When Hf3Ni2Si3 (Cmcm) is calculated with DFT (r2SCAN), the compression modulus is 179 GPa.
We ran r2SCAN+rVV10 on Na2BaIn4Bi2Sb2 (R-3m) and found that its shear modulus μ is 18 GPa and its Young's modulus is 45 GPa.
When Co5NiGe3 (Pnma) is calculated with DFT (r2SCAN), the formation energy per atom is -0.04 eV/atom.
When Ni2Rh2O5 (C2/m) is calculated with r2SCAN+U, the total magnetic moment per atom is 0.00 Bohr magnetons per atom.
When SrSc2SiO6 (P4/nmm) is calculated with DFT (r2SCAN), the density ρ is 4.65 g/cm³, the formation energy with respect to competing phases is 323 meV/atom and the atomisation energy per atom is 6.40 eV/atom.
When Co2IBr3 (C2) is calculated with r2SCAN+U, the compression modulus is 9 GPa.
We ran DFT (r2SCAN) on AlGe5 (aluminum germanide) (Cmcm) (no spin) and found that its cell volume per atom is 22.0 Å^3/atom.
When NiRhAs (P4/nmm) is calculated with DFT (r2SCAN), the formation energy per atom is -0.43 eV/atom.
We ran DFT (r2SCAN) on Zn4SbSe2Br (I-42m) and found that its formation energy with respect to competing phases is 43 meV/atom.
When Al2VO4 (aluminum vanadium oxide) (Pma2) is calculated with r2SCAN+U, the energy gain ΔE of the spin-spiral (SS) state vs. the lowest collinear state is 5.3 meV per magnetic atom, the turn angle per unit length of the magnetic spiral is 248 ° per nm, the modulation period of the spiral spin structure is 15 Å and the departure from collinearity between the closest mutually rotated neighbouring moments in the spiral is 36 deg.
We ran DFT (r2SCAN) on SrAl2Si2 (strontium aluminum silicide) (P-3m1) and found that its density ρ is 2.91 g/cm³, its formation energy with respect to competing phases is -63 meV/atom, its atomisation energy per atom is 4.02 eV/atom and its electronic density of states at the Fermi level N(EF) is 0.08 per eV per atom.
When Mo2SiO7 (P2) is calculated with r2SCAN+rVV10, the cell volume per atom is 12.1 Å^3/atom.
When YMnC2 (Pnma) is calculated with DFT (r2SCAN), the maximum local moment m_max is 2.07 μB, the magnetization is 0.00 T, the magnitude of the spin polarisation P at the Fermi energy is 0.00 % and the E(lowest non-FM order) − E(FM) is -28 meV per magnetic atom.
When Ir3Ge7 (iridium germanide) (Im-3m) is calculated with DFT (r2SCAN), the cell volume per atom is 16.5 Å^3/atom.
We ran derived from DFT (r2SCAN) on ScInO3 (R-3) and found that its band gap of the r2SCAN starting point for G0W0 is 3.90 eV.
We ran DFT (r2SCAN) on the (0001) facet of Ga2V3S6 (gallium vanadium sulfide) (P-3m1) and found that its ionization energy is 4.03 eV.